CoTeI in Pmmn, at 2 GPa / vdW-DF2 / N(E) within ~0.2 eV of EF: 0.621 states/eV per atom
CaO3Zr in R-3c, No. 167 / DFT-PBEsol / hole effective mass (harmonic mean over directions): 0.740 mₑ
ordered MgS0.5Te0.5 in I-42d, No. 122 / PET-MAD-S 1.6 (machine-learned potential) / formation energy: -1.35 eV per atom
BiCl6CsCu2 in R-3, No. 148 / WC / calculated minimum direct energy gap: 2.013 eV
BCl2CsO3Zn2 in R32, No. 155, biaxially strained by -1% in the (0001) plane / SevenNet-0 (machine-learned potential) (remark: without LO-TO splitting) / highest optical phonon frequency at Γ: 1225 cm⁻¹
ordered Mg0.5Zn0.5Se0.5S0.5 in P1, No. 1, biaxially strained by -2.4% in the (001) plane / DFT-PBEsol / E_strain: 6.854 meV per atom / average in-plane stress (σxx + σyy)/2 (tensile > 0): -2.055 GPa
CdZn3STe3 in R3m / DFT (LDA) / formation energy: -0.48 eV per atom
Ruddlesden–Popper Cd2Cl7Cs3 / LC-ωPBE / calculated minimum direct energy gap: 9.805 eV
ordered Hg0.75Zn0.25Te in Amm2, No. 38 / MACE-MPA-0+D3(BJ) (machine-learned potential) / lowest optical phonon frequency at Γ (imaginary shown as negative): 15.42 cm⁻¹
AlSnZr4 in I422, No. 97 / DFT-r2SCAN / phonon-limited basal-plane resistivity at 300 K: 55.22 μΩ-cm / ρc (phonon-limited, 300 K): 41.55 μΩ-cm / electron-phonon coupling parameter: 0.395 / conduction-electron mean free path at 300 K: 3.820 nm
Al4Ge2La3 in P-62m, No. 189 / DFT-r2SCAN / N(E) within ~0.2 eV of EF: 0.322 states/eV per atom
BiBr6Li2Na in R-3, No. 148, biaxially strained by +2.25% in the (0001) plane / DFT-PBEsol / atomic volume: 29.5 Å³/atom
ordered Cd0.5Hg0.5S in Pmc21, No. 26 / evGW@r2SCAN / calculated minimum direct energy gap: 1.081 eV
B3NP2 in Imm2, No. 44, +3% [010] uniaxial strain, lateral dimensions fixed / M11-L / calculated E_gap: 0.98 eV
C2SiZr in Pmn21, No. 31 / DFT-r2SCAN / atomic volume: 11.8 Å³/atom
Al3InN3Sb in Pm, No. 6 / PET-OMAD-S (machine-learned potential) / GH: 43.12 GPa / VRH-averaged elastic modulus E: 110.1 GPa / Poisson's ratio from the Hill-averaged bulk and shear moduli: 0.276 / vL (polycrystal): 5.352 km/s / polycrystalline shear wave velocity: 2.976 km/s / Debye temperature from elastic constants: 397.2 K